Computed values

* CoMn₂Te₄ in Fd3̄m: r²SCAN magnetisation μ0M 0.33 T, spin polarization ratio at the Fermi level 70 %